PBEsol on HSE06 geometries run on zinc-blende GaP (F-43m), Si on Ga's site next to a vacancy of Ga, charge -1, spin 1/2, about C1 symmetry, nucleus: P with 4 Ga at 2.36 to 2.38 Å, 3.84 Å from the atom with the most spin, the higher in isotropic coupling's size of 2 such (remark: the isotropic part lacks core polarization; in a test radical the isotropic part was over 25% off the all-electron value) finished: isotropic ³¹P hyperfine coupling a = 32.3 MHz, axial ³¹P hyperfine coupling b (A∥ = a + 2b) = 14.4 MHz